Simulation summary

crystal	space group	system	theory	remark	quadrupole coupling eQVzz/h of ⁶⁹Ga [MHz]	net spin on the atom (in its Voronoi cell) [electrons]
beta-gallium sesquioxide	C2/m, monoclinic	tellurium-on-oxygen substitution (Te_O), charge +1, spin 1/2, on the O site with 3 Ga at a mean 1.91 Å, about Cs symmetry, nucleus: Ga with 3 O at 1.82 to 1.83 Å and 1 Te at 2.51 Å, 2.51 Å from the atom with the most spin	r²SCAN on HSE06 geometries	this charge is never the stable one	46.4	0.001
wurtzite GaN	P63mc	Cd on Ga's site next to Mg on Ga's site, charge 0, spin 1, about Cs symmetry, nucleus: Ga with 4 N at 1.92 to 1.95 Å, 3.82 Å from the atom with the most spin, mean of 2 alike	PBEsol on HSE06 geometries	-	-5.64	0.002